Q: What does r²SCAN on r²SCAN+rVV10 geometries give for intact adsorbed SiMe3(NMe2) on Ru(0001), with a quarter layer of O in hcp hollows (2×2) (coverage 0.99 per nm²)?
A: The work function with the adsorbate is 4.01 eV.